r²SCAN predicts that Ag2HgSiSe2Te2 [Pm] has an energy relative to the Fmm2 order of 0.388 meV/atom.
r²SCAN predicts that CoPd2NiSi4 [Pm] has a lattice constant a of 5.392 Å, a lattice constant b of 3.315 Å, a lattice constant c of 5.938 Å, a density of 6.926 g/cm³, a mean distance to the nearest neighbour of 2.325 Å and a β of the conventional cell of 90.01 °.
PBEsol gives HfNbCoSi2 [I-4m2] a lowest optical phonon at the zone centre (negative if imaginary) of -129.8 cm⁻¹.
HSE12s gives Mn2GeSe4 [I-42m] (-0.8% uniaxial strain along [001]) a theoretical smallest direct gap of 2.440 eV and a largest spin moment on one atom of 4.445 μB.
LAK predicts that Co2PdGeSi2 [P4/mmm] (at 12 GPa) has a magnetic moment of 0.27 μB per atom.
r²SCAN predicts that MgSc2SiN4 [I-42m] has a bulk modulus of 159 GPa.
HSE06 gives 3R-ScCuO2 a bulk modulus of 146 GPa.
HSE06@PBE gives BaSrZr2O6 [Amm2] (-1% biaxial strain in the (100) plane) a theoretical smallest direct gap of 5.421 eV.
PET-OMat-S (machine-learned potential) gives MnZnCu2Te4 [P-42m] (remark: not the ground state) a volume of 26.9 Å³ per atom.
r2SCAN+SOC gives Y2ScHf3Ir6 [Immm] a density of states within about 0.4 eV of the Fermi level of 0.571 states/eV per atom.
MGGAC predicts that PtIn2SnO6 [R3] (remark: doubtful: the average over energy may be far from the value at the Fermi level itself, and can even change the other way) has a density of states within about 0.2 eV of the Fermi level of 0.435 states/eV per atom.
MACE-MPA-0 (machine-learned potential) predicts that CoNi12Ga3 [P4/mmm] has a lowest optical phonon at the zone centre (negative if imaginary) of 76.64 cm⁻¹.
HSE06 gives BaMoSe3 [P6_3/mmc] a magnetic moment of 0.32 μB per atom.
PET-OMat-S+D3(BJ) (machine-learned potential) gives In2Ga2Te3Se3 [Cm] a formation energy of -0.37 eV per atom.
rMS-RPBEl gives EuCu2Si2 [I4/mmm] (at 8 GPa) a magnetic moment of 1.34 μB per atom.
HSE06+D3(BJ) gives ZrTi4Se10 [P-3m1] (at 3 GPa) a density of states within about 0.4 eV of the Fermi level of 0.185 states/eV per atom.
r²SCAN predicts that GeS [Fm-3m] (on the lattice of GeSe) has a mean distance to the nearest neighbour of 2.808 Å and a mean distance from the S site to its 6 nearest neighbours of 2.808 Å.
GFN1-xTB (tight binding) gives 36H-SiC (+4.5% shear strain between [0001] and [11-20]) an electron effective mass of 0.75 electron masses. In experiments on unstrained SiC (α, P63mc), the electron mass is 0.6 m_e (averaged effective mass).
r2SCAN+D3(BJ) predicts that C4H12Br6O4Ta2 [P-1] (-3% biaxial strain in the (001) plane) has a theoretical smallest direct gap of 2.851 eV.
BEEF-vdW gives Na3VTe4 [R3m] a theoretical band gap of 0.15 eV.
r2SCAN+D3(BJ) predicts that InGaAlS3 [Cm] (remark: doubtful) has an electron effective mass of 0.42 electron masses.
LAK predicts that Ru (+1.5% uniaxial strain along [11-20], other dimensions held) has a density of states within about 0.2 eV of the Fermi level of 0.845 states/eV per atom, a mean Fermi velocity of 6.273 10⁵ m/s, an energy relative to the unstrained cell of 5.235 meV/atom and a uniaxial stress, positive in tension of 7.488 GPa.
PBEsol+DMFT predicts that TaNbW2Co8 [P3m1] has a largest lasting moment of a d shell in the paramagnet of 0.288 μB, a largest instantaneous moment of a d shell of 1.737 μB and a mass enhancement of the quasiparticles of 1.364.
LDA predicts that Mn2CoSi [F-43m] has a magnetic moment of 0.74 μB per atom.